DFT (LDA) gives Sb_Se (site 2 of 2) in orthorhombic SeO2 (space group No. 26) (substitution level 1/8) a total spin magnetic moment of the cell of 1 Bohr magnetons and a max. atomic spin moment m_s of 0.357 Bohr magnetons.
DFT (r2SCAN) predicts that S substituting for O (site 1 of 4) in MgNiP2O7 (space group C2) (1 in 21) has a lattice parameter a of 6.652 Å, a b-axis lattice constant of 8.228 Å, a lattice constant c of 4.531 Å, an average nearest-neighbor distance at the 2-coordinate dopant site of 2.050 Å and a per-atom volume change ΔV/V_0 of 3.707 %.
DFT (r2SCAN) predicts that the monoclinic Ga2In2As3Sb(010) surface (space group No. 8) (4.2 Å thick film) has a ⟨d_NN⟩ of 2.487 Å, a film thickness (nucleus to nucleus) of 3.382 Å and a shortest interatomic distance d_min of 2.396 Å.
DFT (PBEsol) gives monoclinic Ni9Ti2Zr4 (space group No. 8) a formation energy from the elements of -0.32 eV atom⁻¹.
r2SCAN+D3(BJ)-ATM predicts that orthorhombic MoScMgO4 (space group No. 74) has a formation energy from the elements of -2.77 eV atom⁻¹.
DFT (r2SCAN) predicts that the tetragonal AlInZr2(110) surface (space group No. 123) (4.3 Å thick film) has a surface energy per unit area of 1.49 J m-2.
PBEsol+DMFT predicts that Cr_Si in beta-Y2Si2O7 (16.7% Cr doping) has a max. long-lived d moment (PM state) of 1.875 Bohr magnetons and a maximum instantaneous local moment of a d shell of 2.232 Bohr magnetons.
hybrid DFT (HSE06) gives the monoclinic Al2NP(010) surface (space group No. 8) (5.2 Å thick film) a VBM depth below vacuum of 5.80 eV.